Computed values

Li2Mn3GaO8 (space group #166) / DFT-r2SCAN / electronic DOS in a window of about ±0.4 eV centered on the Fermi energy 0.215 states/eV per atom / near-EF spin polarization -64.39 % / largest single-site spin moment (m_max) 2.565 μB
Pb3ZrTi2O9 (space group #99), -1% biaxial strain parallel to (001) / DFT-PBEsol / V/N 13 Å^3/atom